Simulation summary

formula, space group, functional, mean distance from the La site to its 18 nearest neighbours [Å]
LaBaSi4, #10, GGA-PBEsol, 3.573